Crystal, Symmetry, System, Theory, Remark, Result
Pr3PbTe2, Immm, -, r2SCAN+rVV10, -, formation energy -1.47 eV/atom
SnNi4Sc (110), F-43m, spin-unpolarized, DFT (r2SCAN), -, work function 4.19 eV
MgFe4, I4/m, -, DFT (r2SCAN), -, magnetic moment per atom 2.07 μB/atom
gadolinium tritelluride (GdTe3), Cmcm, -, Boltzmann equation in r2SCAN+rVV10, "without scattering by electrons or spins; metallic, and in good metals electrons carry most of the heat; the lattice part leaves out scattering by electrons, so may be too high", "electronic thermal conductivity at 300 K from the Wiedemann–Franz law (PBEsol) 56.00 W/m-K; lattice thermal conductivity anisotropy ratio κ_max/κ_min at 300 K (BTE, r2SCAN) 8.42; lowest principal lattice thermal conductivity at 300 K from the phonon Boltzmann equation with r2SCAN force constants 0.60 W/m-K; r²SCAN+rVV10 κ_l,avg at T = 300 K 3.56 W/m-K"
AgZn2InTe4, I-4, temperature: 300, DFT (r2SCAN), -, κ_L along c at 300 K (r2SCAN-BTE) 3.74 W/m-K
Ag2Mg (010), Cmcm, -, DFT (r2SCAN), -, work function 4.17 eV
InAg6, R-3, -, DFT (r2SCAN), -, magnetic moment per atom 0.00 μB/atom
Mg2Ge3O8, P4332, spin-unpolarized, DFT (r2SCAN), -, volume 10.8 A^3/atom
corundum-type indium sulfide, -, -, "HSE06 with spin-orbit coupling where it matters, averaged at 300 K, over all directions", -, average effective mass of holes with the HSE06 hybrid functional 0.91 mₑ
ScSbTe3, R3m, -, HSE06+D3, -, computed band gap 0.42 eV
orthorhombic dicalcium silicide (102), Pnma, -, DFT (r2SCAN), -, specific surface energy 0.84 J m-2
Ge2SeS, Pmc21, -, r2SCAN+rVV10, -, formation energy -0.24 eV/atom